Q: What does r2SCAN's bands fitted to HSE06's (with spin-orbit coupling) give for monoclinic AuInSiTe4 (C2)?
A: The bandgap of the input band structure (HSE06 with SOC) is 1.13 eV.